DFT results

| compound | theory | remark | result |
|---|---|---|---|
| In₀.₀₆₂₅Al₀.₄₃₇₅Ga₀.₅N/In₀.₁₂₅Ga₀.₈₇₅N heterostructure, (0001) orientation, at the in-plane lattice constant of GaN | HSE06 + SOC | this method failed a lab check: barrier for holes | hole barrier from the first layer into the second -0.415 eV |
| Mg₂V₂O₇(001) contacted by MnPd(101) | r2SCAN+rVV10 with HSE06 band edges | this method failed a lab check: a barrier's change between two metals on one substrate | electron barrier 0.47 eV; hole barrier 3.76 eV |
| Pm-3m NdCd(100) on I4/mmm Y2BiO2(001) | r2SCAN+rVV10 | - | work of separation 2.97 J/m²; shortest distance across 3.26 Å; contact potential -2.38 eV |
| Cr(110) coating on Ca-terminated CaZrO₃(010) | r2SCAN+rVV10 | - | spacing 2.31 Å |